FrPaB2O6 (space group Pmn21) | r2SCAN | electron DOS mass m_de: 20 m₀ | electron effective density of states (Nc) at 300 K: 2.3e+21 cm⁻³ | E_CB2 − E_CB1: 0.00 eV | hole eff. mass: 1.3 m₀ | density of states effective mass of holes: 2.2 m₀ | effective DOS N_v (T = 300 K): 8.3e+19 cm⁻³
CuZn(SO4)2 (space group P21/c) | r2SCAN | electron DOS mass m_de: 13 m₀ | electron effective density of states (Nc) at 300 K: 1.2e+21 cm⁻³ | energy distance to the next-lowest conduction band with the same spin orientation: 3.70 eV | hole eff. mass: 3.8 m₀ | density of states effective mass of holes: 6.1 m₀ | effective DOS N_v (T = 300 K): 3.8e+20 cm⁻³
(H3O)(HF)F (space group P21/c) | r²SCAN+rVV10 | electron DOS mass m_de: 0.56 m₀ | electron effective density of states (Nc) at 300 K: 1e+19 cm⁻³ | E_CB2 − E_CB1: 1.23 eV | hole eff. mass: 6.0 m₀ | density of states effective mass of holes: 8.5 m₀ | effective DOS N_v (T = 300 K): 6.3e+20 cm⁻³
RbAc(HF2)2F2 (space group C2/c) | r2SCAN | electron DOS mass m_de: 0.49 m₀ | electron effective density of states (Nc) at 300 K: 8.7e+18 cm⁻³ | E_CB2 − E_CB1: 1.53 eV | hole eff. mass: 9.4 m₀ | density of states effective mass of holes: 12 m₀ | effective DOS N_v (T = 300 K): 9.9e+20 cm⁻³
sodium protactinium niobium nitride Na3Pa2NbN6 (space group C2/m) | r2SCAN | electron DOS mass m_de: 1.5 m₀ | electron effective density of states (Nc) at 300 K: 4.7e+19 cm⁻³ | E_CB2 − E_CB1: 0.68 eV | hole eff. mass: 1.5 m₀ | density of states effective mass of holes: 3.7 m₀ | effective DOS N_v (T = 300 K): 1.8e+20 cm⁻³
C17H16Cl2N2 (space group P-1) | r²SCAN+rVV10 | electron DOS mass m_de: 7.9 m₀ | electron effective density of states (Nc) at 300 K: 5.6e+20 cm⁻³ | E_CB2 − E_CB1: 0.00 eV | hole eff. mass: 2.4 m₀ | density of states effective mass of holes: 3.9 m₀ | effective DOS N_v (T = 300 K): 2e+20 cm⁻³
cesium rubidium sulfide CsRb3S2 (space group P-4m2) | r²SCAN+rVV10 | electron DOS mass m_de: 0.36 m₀ | electron effective density of states (Nc) at 300 K: 5.4e+18 cm⁻³ | E_CB2 − E_CB1: 0.77 eV | hole eff. mass: 3.1 m₀ | density of states effective mass of holes: 3.1 m₀ | effective DOS N_v (T = 300 K): 1.4e+20 cm⁻³
K2Pt(NO2)4Br2 (space group P21/c) | r2SCAN | electron DOS mass m_de: 4.1 m₀ | electron effective density of states (Nc) at 300 K: 2.1e+20 cm⁻³ | E_CB2 − E_CB1: 0.00 eV | hole eff. mass: 3.1 m₀ | density of states effective mass of holes: 6.1 m₀ | effective DOS N_v (T = 300 K): 3.8e+20 cm⁻³
TlZn4Sb3O12 (space group R3) | r2SCAN | electron DOS mass m_de: 0.78 m₀ | electron effective density of states (Nc) at 300 K: 1.7e+19 cm⁻³ | E_CB2 − E_CB1: 2.03 eV | hole eff. mass: 2.9 m₀ | density of states effective mass of holes: 4.4 m₀ | effective DOS N_v (T = 300 K): 2.3e+20 cm⁻³
Rb2SrZn2Se4 (space group C2/m) | r²SCAN+rVV10 | electron DOS mass m_de: 0.25 m₀ | electron effective density of states (Nc) at 300 K: 3.1e+18 cm⁻³ | E_CB2 − E_CB1: 0.43 eV | hole eff. mass: 0.95 m₀ | density of states effective mass of holes: 2.0 m₀ | effective DOS N_v (T = 300 K): 7.2e+19 cm⁻³
TlBaClF4 (space group C2/m) | r2SCAN | electron DOS mass m_de: 1.0 m₀ | electron effective density of states (Nc) at 300 K: 2.6e+19 cm⁻³ | E_CB2 − E_CB1: 0.65 eV | hole eff. mass: 33 m₀ | density of states effective mass of holes: 16 m₀ | effective DOS N_v (T = 300 K): 1.7e+21 cm⁻³
NiTe6O13 (space group R-3) | r²SCAN+U | electron DOS mass m_de: 11 m₀ | electron effective density of states (Nc) at 300 K: 8.9e+20 cm⁻³ | energy distance to the next-lowest conduction band with the same spin orientation: 0.02 eV | hole eff. mass: 4.8 m₀ | density of states effective mass of holes: 9.3 m₀ | effective DOS N_v (T = 300 K): 7.2e+20 cm⁻³
δ-GeS2 | r²SCAN+rVV10 | electron DOS mass m_de: 1.1 m₀ | electron effective density of states (Nc) at 300 K: 2.7e+19 cm⁻³ | E_CB2 − E_CB1: 0.10 eV | hole eff. mass: 3.0 m₀ | density of states effective mass of holes: 4.8 m₀ | effective DOS N_v (T = 300 K): 2.6e+20 cm⁻³
CaTh(BO3)2 (space group R-3) | r2SCAN | electron DOS mass m_de: 2.7 m₀ | electron effective density of states (Nc) at 300 K: 1.1e+20 cm⁻³ | E_CB2 − E_CB1: 0.28 eV | hole eff. mass: 5.0 m₀ | density of states effective mass of holes: 9.0 m₀ | effective DOS N_v (T = 300 K): 6.7e+20 cm⁻³
Bi2(SO4)3 (space group R-3c) | r2SCAN | electron DOS mass m_de: 0.70 m₀ | electron effective density of states (Nc) at 300 K: 1.5e+19 cm⁻³ | E_CB2 − E_CB1: 0.35 eV | hole eff. mass: 1.6 m₀ | density of states effective mass of holes: 1.6 m₀ | effective DOS N_v (T = 300 K): 5e+19 cm⁻³
barium neptunium fluoride BaNpF6 (space group Fm-3m) | r2SCAN | electron DOS mass m_de: 27 m₀ | electron effective density of states (Nc) at 300 K: 3.5e+21 cm⁻³ | energy distance to the next-lowest conduction band with the same spin orientation: 0.21 eV | energy offset to the CBM of the other spin channel: 0.23 eV | density of states effective mass of holes: 47 m₀ | effective DOS N_v (T = 300 K): 8.1e+21 cm⁻³
SrPdNpO6 (space group P-31c) | r2SCAN | electron DOS mass m_de: 9.3 m₀ | electron effective density of states (Nc) at 300 K: 7.1e+20 cm⁻³ | energy distance to the next-lowest conduction band with the same spin orientation: 0.00 eV | energy offset to the CBM of the other spin channel: 0.05 eV | density of states effective mass of holes: 33 m₀ | effective DOS N_v (T = 300 K): 4.8e+21 cm⁻³
Fr2GdAgCl6 (space group Fm-3m) | r²SCAN+rVV10 | electron DOS mass m_de: 26 m₀ | electron effective density of states (Nc) at 300 K: 3.3e+21 cm⁻³ | energy distance to the next-lowest conduction band with the same spin orientation: 0.06 eV | energy offset to the CBM of the other spin channel: 1.00 eV | hole eff. mass: 1.1 m₀ | density of states effective mass of holes: 6.0 m₀
C7H6O2 (space group P21/c) | r²SCAN+rVV10 | electron DOS mass m_de: 16 m₀ | electron effective density of states (Nc) at 300 K: 1.6e+21 cm⁻³ | E_CB2 − E_CB1: 0.00 eV | hole eff. mass: 16 m₀ | density of states effective mass of holes: 16 m₀ | effective DOS N_v (T = 300 K): 1.7e+21 cm⁻³
iron bromide FeBr3 (space group P1) | r²SCAN+U+rVV10 | electron DOS mass m_de: 8.8 m₀ | electron effective density of states (Nc) at 300 K: 6.5e+20 cm⁻³ | energy distance to the next-lowest conduction band with the same spin orientation: 0.03 eV | hole eff. mass: 2.6 m₀ | density of states effective mass of holes: 5.8 m₀ | effective DOS N_v (T = 300 K): 3.5e+20 cm⁻³
BaV2O6 (space group C222) | r2SCAN | electron DOS mass m_de: 4.1 m₀ | electron effective density of states (Nc) at 300 K: 2.1e+20 cm⁻³ | E_CB2 − E_CB1: 0.04 eV | hole eff. mass: 3.5 m₀ | density of states effective mass of holes: 4.3 m₀ | effective DOS N_v (T = 300 K): 2.2e+20 cm⁻³
silver palladium gallium fluoride AgPdGaF6 (space group P42nm) | r2SCAN | electron DOS mass m_de: 24 m₀ | electron effective density of states (Nc) at 300 K: 2.9e+21 cm⁻³ | energy distance to the next-lowest conduction band with the same spin orientation: 0.00 eV | hole eff. mass: 6.6 m₀ | density of states effective mass of holes: 20 m₀ | effective DOS N_v (T = 300 K): 2.2e+21 cm⁻³
sodium gold zirconium selenide NaAu3ZrSe4 (space group P-43m) | r²SCAN+rVV10 | electron DOS mass m_de: 0.10 m₀ | electron effective density of states (Nc) at 300 K: 8.3e+17 cm⁻³ | E_CB2 − E_CB1: 1.83 eV | hole eff. mass: 0.62 m₀ | density of states effective mass of holes: 1.3 m₀ | effective DOS N_v (T = 300 K): 3.7e+19 cm⁻³
C6H15AgF6N3P (space group P-1) | r²SCAN+rVV10 | electron DOS mass m_de: 1.8 m₀ | electron effective density of states (Nc) at 300 K: 6e+19 cm⁻³ | E_CB2 − E_CB1: 0.54 eV | hole eff. mass: 2.7 m₀ | density of states effective mass of holes: 6.5 m₀ | effective DOS N_v (T = 300 K): 4.1e+20 cm⁻³